DFT results

compound; case; method; remark; result
Si(100)-(2×1), with one H on each dimer atom; band of the Si-H stretch of SiH bonded to three Si (2 modes per cell) at the reacting site after the step Si-H* + Si(nPr)Cl3 → Si-Si(nPr)Cl2* + HCl, 1.2 nm² cell; r2SCAN+rVV10; the product may have lower forms; "lowest harmonic normal-mode frequency within the band 2174 cm⁻¹; upper end of the band's harmonic frequency range 2179 cm⁻¹"
dimerized Ge(100) slab (2×1 reconstruction, one terminal H per dimer atom); band of the Ge-H stretch of GeH bonded to three Ge (2 modes per cell) at the reacting site before the step Ge-H* + HfCl4 → Ge-HfCl3* + HCl, lateral cell size 1.3 nm²; r2SCAN+rVV10; -; "lowest harmonic normal-mode frequency within the band 2053 cm⁻¹; upper end of the band's harmonic frequency range 2060 cm⁻¹; harmonic wavenumber for polarization perpendicular to the surface 2060 cm⁻¹; IR frequency in the harmonic approximation, with the E-field along the surface 2053 cm⁻¹"
hydroxylated monoclinic HfO2(-111), with 2.3 terminal OH and 2.3 bridging OH per nm²; band of the umbrella of CH3 bonded to O (3 modes per cell) at the reacting site after the step O-H* + Hf(OMe)4 → O-Hf(OMe)3* + MeOH, 1.3 nm² cell; r2SCAN+rVV10; "such values missed their lab check in r2SCAN+rVV10; the product may have lower forms"; "lowest harmonic normal-mode frequency within the band 1454 cm⁻¹; upper end of the band's harmonic frequency range 1473 cm⁻¹"
amorphous SiO2 surface with 4.1 OH groups per nm²; "band of the wag of CH2 bonded to C and N (mixed with the umbrella of CH3 bonded to C; 3 modes per cell) at the reacting site after the step O-H* + Hf(NEtMe)4 → O-Hf(NEtMe)3* + HNEtMe, lateral cell size 1.5 nm²"; r2SCAN+rVV10; "such values missed their lab check in r2SCAN+rVV10; one small patch, and a learned potential made the glass; the product may have lower forms"; "lowest harmonic normal-mode frequency within the band 1362 cm⁻¹; upper end of the band's harmonic frequency range 1378 cm⁻¹"
β-Si3N4(0001) with surface densities of 6.0 nm⁻² for NH2 and 6.0 nm⁻² for NH; "band of the wag of CH2 bonded to C and N (mixed with the umbrella of CH3 bonded to C; 2 modes per cell) at the reacting site after the step N-H* + Hf(NEtMe)4 → N-Hf(NEtMe)3* + HNEtMe, lateral cell size 1.5 nm²"; r2SCAN+rVV10; "such values missed their lab check in r2SCAN+rVV10; the product may have lower forms"; "lowest harmonic normal-mode frequency within the band 1370 cm⁻¹; upper end of the band's harmonic frequency range 1385 cm⁻¹"
adsorbate-free α-Al2O3(0001); "band of the rock of CH3 bonded to N (the 3rd highest in wavenumber of 3 such; 2 modes per cell) at the reacting site after the step SiMe3(NMe2) → SiMe3* + NMe2*, lateral cell size 1.4 nm²"; r2SCAN+rVV10; "such values missed their lab check in r2SCAN+rVV10; the product may have lower forms"; "lowest harmonic normal-mode frequency within the band 1089 cm⁻¹; upper end of the band's harmonic frequency range 1113 cm⁻¹"
hydroxylated β-Ga2O3(010) surface with 5.8 terminal and 5.8 bridging OH groups per nm²; "band of the bend of OH bonded to Ga (the 2nd highest in wavenumber of 4 such; 2 modes per cell), lateral cell size 1.4 nm²"; r2SCAN+rVV10; "such values missed their lab check in r2SCAN+rVV10; noisy force constants"; "lowest harmonic normal-mode frequency within the band 946 cm⁻¹; upper end of the band's harmonic frequency range 952 cm⁻¹"